{"compound": "Ga4GeSe7", "space_group": "Pc", "method": "r²SCAN+rVV10 shifted to the HSE06 gap", "refractive index along the b axis at 589 nm": 2.80, "n (λ = 589 nm, E at 5° to a)": 2.81, "589 nm index of refraction with vibration direction nearly normal to (001)": 2.93}
{"compound": "C2H5KN3O3PS2", "space_group": "P-1", "method": "r²SCAN+rVV10", "C44 [GPa]": 9.3, "C55 [GPa]": 10.8, "C66 [GPa]": 14.8, "C14 [GPa]": 2.7, "C15 [GPa]": 4.0, "C16 [GPa]": 8.1}
{"compound": "Zr6RuZn5", "space_group": "Cmmm", "method": "r²SCAN", "cell volume per atom [Å3/atom]": 18.2}
{"compound": "Sc₃Ni₈Ir", "space_group": "R3m, no. 160", "method": "r²SCAN + spin-orbit coupling", "magnetocrystalline anisotropy K [MJ/m³]": 1.69, "magneto-crystalline anisotropy energy E_MCA [meV per magnetic atom]": 0.18, "spin magnetization [T]": 0.20}
{"compound": "Li2B2O4(OH)4", "space_group": "P21/c", "method": "r²SCAN+rVV10", "electron occupation of the 1s subshell per hydrogen atom": 0.4, "occupied H 1s band center relative to the valence band maximum [eV]": -6.84, "electron occupation of the 2p subshell per boron atom": 1.0, "occupied B 2p band center relative to the valence band maximum [eV]": -5.85, "electron occupation of the 2p subshell per oxygen atom": 4.7, "occupied O 2p band center relative to the valence band maximum [eV]": -3.60}
{"compound": "LiReBr₆", "space_group": "C2/m, no. 12", "method": "r²SCAN+rVV10", "Js [T]": 0.11, "spin polarisation P(EF) [%]": 100}
{"compound": "TlPbNpBr₆", "space_group": "Cc, no. 9", "method": "r²SCAN+rVV10", "calculated smallest direct gap [eV]": 1.87, "calculated band gap with SOC [eV]": 1.30}
{"compound": "CeRuSn", "space_group": "C2/m, no. 12", "method": "r²SCAN", "electron occupation of the 5d subshell per cerium atom": 2.4, "barycentre of the filled part of the Ce 5d band referenced to the Fermi energy [eV]": -2.83, "electron occupation of the 4f subshell per cerium atom": 1.1, "barycentre of the filled part of the Ce 4f band referenced to the Fermi energy [eV]": -1.54, "electron occupation of the 4d subshell per ruthenium atom": 7.3, "barycentre of the filled part of the Ru 4d band referenced to the Fermi energy [eV]": -2.81}
{"compound": "C₁₅H₁₃NO₃", "space_group": "P-1, no. 2", "method": "r²SCAN+rVV10", "electron occupation of the 2p subshell per carbon atom": 2.8, "occupied C 2p band center relative to the valence band maximum [eV]": -4.69, "electron occupation of the 1s subshell per hydrogen atom": 0.7, "occupied H 1s band center relative to the valence band maximum [eV]": -5.52, "electron occupation of the 2p subshell per oxygen atom": 4.3, "occupied O 2p band center relative to the valence band maximum [eV]": -4.30}
{"compound": "KNiUTe₃", "space_group": "Cmcm, no. 63", "method": "r²SCAN+rVV10", "mean K Bader volume [Å^3]": 21.8, "mean Ni Bader volume [Å^3]": 16.0, "mean U Bader volume [Å^3]": 22.0, "mean Te Bader volume [Å^3]": 41.8}
{"compound": "Co₂NiIr₂", "space_group": "P-1, no. 2", "method": "r²SCAN", "average partial charge on cobalt by Bader partitioning [e]": 0.36, "average partial charge on nickel by Bader partitioning [e]": 0.10, "average partial charge on iridium by Bader partitioning [e]": -0.41}
{"compound": "RhPt₉Ga₂", "space_group": "P4/mmm, no. 123", "method": "r²SCAN", "magnitude of the spin contribution to the rhodium magnetic moment in the presence of SOC [Bohr magnetons]": 0.85}
{"compound": "Sc₂MgRu", "space_group": "P4/mmm, no. 123", "method": "r²SCAN", "hyperbolic bandwidth [eV]": 0.00, "mean imaginary part of the interband dielectric function from 800 to 2500 nm": 38}
{"compound": "Ag₂ZnAl", "space_group": "Pmm2, no. 25", "method": "r²SCAN", "reflectance at 450 nm [%]": 71, "reflectance at 550 nm [%]": 75, "reflectance at 633 nm [%]": 76, "reflectance at 650 nm [%]": 76}
{"compound": "Cs₂BeTiTe₄", "space_group": "Fddd, no. 70", "method": "r²SCAN+rVV10", "calculated Eg^dir (with SOC) [eV]": 1.32}
{"compound": "C₂₀H₄₄Li₂N₄", "space_group": "P-1, no. 2", "method": "r²SCAN+rVV10", "shear modulus [GPa]": 4.9, "Young's modulus [GPa]": 12.8, "ν": 0.31, "ρ [g/cm³]": 1.11, "bulk modulus (K) [GPa]": 11.3, "universal anisotropic index": 1.9}